DFT results

| Compound | Space group | Theory | V/N [Å³ per atom] |
|---|---|---|---|
| ordered Hf0.5Ti0.5O2 | I-4m2 | PBE | 12.9 |